HSE06 gives the point defect B_i in monoclinic hafnium oxide (P21/c) (charge +2, spin 1/2, about C1 symmetry, nucleus: O with 4 Hf at 2.08 to 2.27 Å, 2.43 Å from the atom with the most spin) (remark: this charge is never the stable one) an isotropic ¹⁷O HFCC of -35.2 MHz, an anisotropic ¹⁷O hyperfine coupling constant b (A∥ = a + 2b) of -7.45 MHz, a ¹⁷O CQ of -1.32 MHz, an asymmetry of the EFG tensor of 0.58, a net spin within the atom's Voronoi cell of 0.061 electrons and a local s-channel spin population (PAW-sphere projection) of 0.004 electrons. DD-PBE0 on HSE06 geometries predicts that interstitial O in alpha-Al2O3 (R-3c) (charge +2, spin 1, about C1 symmetry, nucleus: O with 4 Al at 1.87 to 2.02 Å, 2.19 Å from the atom with the most spin) (remark: a lower, rearranged state exists; the ground state is unsure) has an isotropic ¹⁷O HFCC of -15.7 MHz, an anisotropic ¹⁷O hyperfine coupling constant b (A∥ = a + 2b) of -14.2 MHz, a ¹⁷O CQ of -1.10 MHz and a net spin within the atom's Voronoi cell of 0.158 electrons.